Computed values

| Compound | System | Method | Remark | Result |
|---|---|---|---|---|
| amorphous In-Ga-Zn oxide (In:Ga:Zn = 1:3:2) | O atom (of a hydroxyl; neighbours Ga at 1.88 Å (which has 4 O), Zn at 1.97 Å (4 O), Zn at 2.39 Å (5 O); H at 0.981 Å; 0.98 Å from the defect) at interstitial H (charge +1; as a hydroxyl; nearest metals Ga at 2.3 Å, Zn at 2.4 Å, Zn at 2.7 Å, Zn at 2.7 Å and Ga at 3.2 Å), 1 eV broadening, energy scale calibrated to ZnO's measured peak | r2SCAN with a full core hole | such values missed their lab check; a learned potential made the glass | E$_{onset}$ (O K-edge, σ = 0.25 Mb) 534.36 eV; spectral centroid E$_c$ of the oxygen K-edge absorption in the range 528 to 548 eV 539.50 eV; 1st peak energy in O K-XANES (of 2 peaks) 537.4 eV; energy position of oxygen K-edge XANES peak 2 of 2 543.7 eV |
| underdense amorphous InGaZnO$_4$ of density 4.75 g/cm³ | O atom (neighbours Ga at 1.84 Å (which has 4 O), Zn at 1.88 Å (3 O), Ga at 1.98 Å (3 O); 3.1 Å from the defect) at an O vacancy (charge 0; the missing O was bonded to 1 Ga and 2 Zn; nearest metals Ga at 1.5 Å, Zn at 1.7 Å, Zn at 2.8 Å, In at 3.1 Å and Ga at 3.6 Å), broadening of 1 eV, energy axis shifted so the ZnO peak matches experiment | r2SCAN with a full core hole | such values missed their lab check; a learned potential made the glass | E$_{onset}$ (O K-edge, σ = 0.25 Mb) 531.84 eV; spectral centroid E$_c$ of the oxygen K-edge absorption in the range 528 to 548 eV 538.34 eV; 1st peak energy in O K-XANES (of 3 peaks) 534.1 eV; energy position of oxygen K-edge XANES peak 2 of 3 537.6 eV; O K-edge photoabsorption peak location (no. 3 of 3) 540.3 eV |
| amorphous indium-gallium oxide (1:1 In:Ga) | O atom (neighbours Ga at 1.81 Å (which has 4 O), In at 2.06 Å (6 O), In at 2.30 Å (6 O); 2.9 Å from the defect) at an O vacancy (charge 0; the missing O was bonded to 1 In and 2 Ga; nearest metals Ga at 1.6 Å, In at 2.2 Å, Ga at 3.1 Å, Ga at 3.7 Å and In at 3.8 Å), broadening of 1 eV, energy axis shifted so the ZnO peak matches experiment | LAK with a full core hole on r2SCAN geometries | such values missed their lab check; a learned potential made the glass | E$_{onset}$ (O K-edge, σ = 0.25 Mb) 531.55 eV; spectral centroid E$_c$ of the oxygen K-edge absorption in the range 528 to 548 eV 537.98 eV; 1st peak energy in O K-XANES (of 3 peaks) 534.1 eV; energy position of oxygen K-edge XANES peak 2 of 3 536.9 eV; O K-edge photoabsorption peak location (no. 3 of 3) 545.3 eV |
| amorphous In-Ga-Zn oxide (In:Ga:Zn = 5:1:6) | O atom (of a hydroxyl; neighbours In at 2.10 Å (which has 4 O), In at 2.26 Å (6 O); H at 0.979 Å; 0.98 Å from the defect) at interstitial H (charge +1; as a hydroxyl; nearest metals Zn at 2.5 Å, Zn at 2.6 Å, In at 2.6 Å, In at 2.6 Å and In at 2.8 Å), 1 eV broadening, energy scale calibrated to ZnO's measured peak | LAK with a full core hole on r2SCAN geometries | such values missed their lab check; a learned potential made the glass | E$_{onset}$ (O K-edge, σ = 0.25 Mb) 532.94 eV; spectral centroid E$_c$ of the oxygen K-edge absorption in the range 528 to 548 eV 539.06 eV; 1st peak energy in O K-XANES (of 2 peaks) 537.2 eV; energy position of oxygen K-edge XANES peak 2 of 2 543.2 eV |
| amorphous In-Ga-Zn-O (In:Ga:Zn = 3:1:1) | mean spectrum of 32 random O atoms, defects: none, broadening: 1 eV, energy calibration: ZnO peak (expt.) | LAK with a full core hole on r2SCAN geometries | such values missed their lab check; a learned potential made the glass | E$_{onset}$ (O K-edge, σ = 0.25 Mb) 531.68 eV; spectral centroid E$_c$ of the oxygen K-edge absorption in the range 528 to 548 eV 538.37 eV; 1st peak energy in O K-XANES (of 2 peaks) 533.7 eV; energy position of oxygen K-edge XANES peak 2 of 2 537.5 eV |
| amorphous In-Ga-Zn-O (In:Ga:Zn = 1:1:4) | O atom (of a hydroxyl; neighbours Zn at 2.00 Å (which has 4 O), Zn at 2.03 Å (4 O), Zn at 2.08 Å (6 O); H at 1.002 Å; 1.0 Å from the defect) at interstitial H (charge +1; as a hydroxyl; nearest metals Zn at 2.4 Å, Zn at 2.4 Å, Zn at 2.5 Å, Zn at 2.7 Å and Zn at 2.8 Å), broadening of 1 eV, energy axis shifted so the ZnO peak matches experiment | LAK with a full core hole on r2SCAN geometries | such values missed their lab check; a learned potential made the glass | E$_{onset}$ (O K-edge, σ = 0.25 Mb) 533.57 eV; spectral centroid E$_c$ of the oxygen K-edge absorption in the range 528 to 548 eV 539.69 eV; 1st peak energy in O K-XANES (of 2 peaks) 539.3 eV; energy position of oxygen K-edge XANES peak 2 of 2 546.0 eV |
| amorphous In-Ga-Zn-O (In:Ga:Zn = 1:3:6) | O atom (neighbours Ga at 1.83 Å (which has 4 O), Zn at 1.99 Å (4 O), Zn at 2.08 Å (5 O), Ga at 2.21 Å (5 O)), quenched structure 2, no defects, broadening of 1 eV, energy axis shifted so the ZnO peak matches experiment | r2SCAN with a full core hole | such values missed their lab check; a learned potential made the glass | E$_{onset}$ (O K-edge, σ = 0.25 Mb) 532.55 eV; spectral centroid E$_c$ of the oxygen K-edge absorption in the range 528 to 548 eV 538.51 eV; 1st peak energy in O K-XANES (of 3 peaks) 534.9 eV; energy position of oxygen K-edge XANES peak 2 of 3 541.0 eV; O K-edge photoabsorption peak location (no. 3 of 3) 543.7 eV |
| amorphous In-Ga-Zn-O (In:Ga:Zn = 4:2:3) | O atom (neighbours Zn at 1.87 Å (which has 4 O), In at 2.06 Å (5 O), In at 2.08 Å (6 O)), quenched structure 2, no defects, broadening of 1 eV, energy axis shifted so the ZnO peak matches experiment | r2SCAN with half a core hole | such values missed their lab check; a learned potential made the glass | E$_{onset}$ (O K-edge, σ = 0.25 Mb) 531.06 eV; spectral centroid E$_c$ of the oxygen K-edge absorption in the range 528 to 548 eV 538.69 eV; 1st peak energy in O K-XANES (of 4 peaks) 533.4 eV; energy position of oxygen K-edge XANES peak 2 of 4 537.0 eV; O K-edge photoabsorption peak location (no. 3 of 4) 538.5 eV; O K-edge XANES peak energy (peak 4 of 4) 544.3 eV |
| amorphous indium-zinc oxide (1:3 In:Zn) | O atom (neighbours Zn at 1.91 Å (which has 5 O), Zn at 1.99 Å (4 O), Zn at 2.05 Å (4 O), In at 2.11 Å (5 O)), quenched structure 4, no defects, broadening of 1 eV, energy axis shifted so the ZnO peak matches experiment | LAK with a full core hole on r2SCAN geometries | such values missed their lab check; a learned potential made the glass | E$_{onset}$ (O K-edge, σ = 0.25 Mb) 531.61 eV; spectral centroid E$_c$ of the oxygen K-edge absorption in the range 528 to 548 eV 538.74 eV; 1st peak energy in O K-XANES (of 3 peaks) 534.2 eV; energy position of oxygen K-edge XANES peak 2 of 3 536.3 eV; O K-edge photoabsorption peak location (no. 3 of 3) 539.6 eV |
| amorphous In-Ga-Zn oxide (In:Ga:Zn = 5:1:3) | O atom (neighbours Ga at 1.80 Å (which has 4 O), In at 2.15 Å (6 O), In at 2.19 Å (6 O)), defect-free, quenched sample 1, 1 eV broadening, energy scale calibrated to ZnO's measured peak | r2SCAN with half a core hole | such values missed their lab check; a learned potential made the glass | E$_{onset}$ (O K-edge, σ = 0.25 Mb) 532.16 eV; spectral centroid E$_c$ of the oxygen K-edge absorption in the range 528 to 548 eV 538.39 eV; 1st peak energy in O K-XANES (of 2 peaks) 534.4 eV; energy position of oxygen K-edge XANES peak 2 of 2 539.0 eV |
| amorphous indium-zinc oxide (1:1 In:Zn) | O atom (neighbours Zn at 1.98 Å (which has 4 O), In at 2.05 Å (5 O), In at 2.16 Å (6 O)), quenched structure 2, no defects, broadening of 1 eV, energy axis shifted so the ZnO peak matches experiment | r2SCAN with half a core hole | such values missed their lab check; a learned potential made the glass | E$_{onset}$ (O K-edge, σ = 0.25 Mb) 531.14 eV; spectral centroid E$_c$ of the oxygen K-edge absorption in the range 528 to 548 eV 538.11 eV; 1st peak energy in O K-XANES (of 3 peaks) 533.8 eV; energy position of oxygen K-edge XANES peak 2 of 3 537.2 eV; O K-edge photoabsorption peak location (no. 3 of 3) 546.8 eV |
| amorphous In-Ga-Zn-O (In:Ga:Zn = 3:1:2) | O atom (neighbours Ga at 1.84 Å (which has 4 O), Zn at 1.96 Å (4 O), In at 2.16 Å (6 O)), defect-free quenched model 1 in its rearranged, lower-energy state, convolved with a 1 eV broadening function, energy axis calibrated on the observed ZnO peak | LAK with a full core hole on r2SCAN geometries | such values missed their lab check; a learned potential made the glass | E$_{onset}$ (O K-edge, σ = 0.25 Mb) 531.74 eV; spectral centroid E$_c$ of the oxygen K-edge absorption in the range 528 to 548 eV 538.51 eV; 1st peak energy in O K-XANES (of 3 peaks) 533.1 eV; energy position of oxygen K-edge XANES peak 2 of 3 537.4 eV; O K-edge photoabsorption peak location (no. 3 of 3) 546.3 eV |
| amorphous In-Ga-Zn-O (In:Ga:Zn = 2:1:2) | O atom (of a hydroxyl; neighbours In at 2.12 Å (which has 6 O), Zn at 2.15 Å (5 O), In at 2.34 Å (6 O); H at 1.005 Å; 1.0 Å from the defect) at interstitial H (charge +1; as a hydroxyl; nearest metals In at 2.5 Å, In at 2.7 Å, In at 2.8 Å, Zn at 2.8 Å and In at 2.9 Å), broadening of 1 eV, energy axis shifted so the ZnO peak matches experiment | r2SCAN with half a core hole | such values missed their lab check; a learned potential made the glass; includes a lasting rearrangement of the glass | E$_{onset}$ (O K-edge, σ = 0.25 Mb) 532.82 eV; spectral centroid E$_c$ of the oxygen K-edge absorption in the range 528 to 548 eV 540.19 eV; 1st peak energy in O K-XANES (of 3 peaks) 534.3 eV; energy position of oxygen K-edge XANES peak 2 of 3 536.4 eV; O K-edge photoabsorption peak location (no. 3 of 3) 540.9 eV |
| amorphous In-Ga-Zn-O (In:Ga:Zn = 1:1:2) | O atom (neighbours Zn at 1.85 Å (which has 3 O), Zn at 2.01 Å (4 O), Zn at 2.02 Å (4 O), In at 2.24 Å (6 O)), quenched structure 1, no defects, broadening of 1 eV, energy axis shifted so the ZnO peak matches experiment | LAK with a full core hole on r2SCAN geometries | such values missed their lab check; a learned potential made the glass | E$_{onset}$ (O K-edge, σ = 0.25 Mb) 531.73 eV; spectral centroid E$_c$ of the oxygen K-edge absorption in the range 528 to 548 eV 538.58 eV; 1st peak energy in O K-XANES (of 4 peaks) 533.0 eV; energy position of oxygen K-edge XANES peak 2 of 4 536.8 eV; O K-edge photoabsorption peak location (no. 3 of 4) 539.2 eV; O K-edge XANES peak energy (peak 4 of 4) 546.4 eV |
| amorphous In-Ga-Zn oxide (In:Ga:Zn = 2:2:1) | O atom (neighbours Ga at 1.86 Å (which has 4 O), Zn at 2.01 Å (4 O), In at 2.11 Å (6 O)), defect-free, quenched sample 2, 1 eV broadening, energy scale calibrated to ZnO's measured peak | LAK with a full core hole on r2SCAN geometries | such values missed their lab check; a learned potential made the glass | E$_{onset}$ (O K-edge, σ = 0.25 Mb) 531.56 eV; spectral centroid E$_c$ of the oxygen K-edge absorption in the range 528 to 548 eV 538.04 eV; 1st peak energy in O K-XANES (of 3 peaks) 534.0 eV; energy position of oxygen K-edge XANES peak 2 of 3 535.6 eV; O K-edge photoabsorption peak location (no. 3 of 3) 538.9 eV |